Simulation summary

r²SCAN+rVV10 run on La₂Si₂O₇ in the amorphous state, reaction Si-O + CH3OH → Si-OCH3 + H-O of one molecule with one Si-O bond, at one 1.62 Å bond picked for a low transition state, with the attacked Si bonded to 4 O, and the leaving O to 1 Si and 2 La at angles of 85° and 125° to the bond, at the transition state (remark: a learned potential made the glass; other bonds change too) finished: Si···O separation of the attacked centre and the leaving atom = 1.88 Å, r(Si_attacked–O_molecule) = 1.78 Å, distance between the attacking molecule's oxygen and the transferring hydrogen = 1.93 Å, distance of the transferred hydrogen atom from the leaving oxygen atom = 0.98 Å
r²SCAN+rVV10 run on amorphous organosilicate dielectric (SiCOH) containing one -CH3 group per silicon atom (simulated as Si₂₂C₂₂O₃₃H₆₆), reaction Si-O + H2S → Si-SH + H-O of one molecule with one Si-O bond, at one 1.64 Å bond picked for a low transition state, with the attacked Si bonded to 3 O and 1 C, and the leaving O to 2 Si at an angle of 127° to the bond, in the product (remark: the glass is a bond-switching model) finished: Si···O separation of the attacked centre and the leaving atom = 3.34 Å, r(Si_attacked–S_molecule) = 2.17 Å, distance between the attacking molecule's sulfur and the transferring hydrogen = 2.16 Å, distance of the transferred hydrogen atom from the leaving oxygen atom = 0.98 Å